r²SCAN run on BaMgRhIn2 (space group P4/mmm) finished: In 5p orbital occupancy per atom = 2.4, barycentre of the filled part of the In 5p band referenced to the Fermi energy = -2.22 eV
r²SCAN run on YPt6Sb (space group P4/mmm) finished: Y 4d orbital occupancy per atom = 2.2, barycentre of the filled part of the Y 4d band referenced to the Fermi energy = -3.70 eV, Pt 5d orbital occupancy per atom = 9.0, barycentre of the filled part of the Pt 5d band referenced to the Fermi energy = -3.38 eV, Sb 5s orbital occupancy per atom = 1.7, barycentre of the filled part of the Sb 5s band referenced to the Fermi energy = -10.45 eV
r2SCAN+U run on MgCrV(PO4)2(OH)2 (space group P-1) finished: P 3p orbital occupancy per atom = 1.0, P 3p-band center vs. VBM (occupied states) = -6.73 eV, O 2p orbital occupancy per atom = 5.1, O 2p-band center vs. VBM (occupied states) = -4.57 eV
r²SCAN run on Mg2PdAl (space group P6_3/mmc) finished: Pd 4d orbital occupancy per atom = 9.5, barycentre of the filled part of the Pd 4d band referenced to the Fermi energy = -3.74 eV, Al 3p orbital occupancy per atom = 2.9, barycentre of the filled part of the Al 3p band referenced to the Fermi energy = -2.60 eV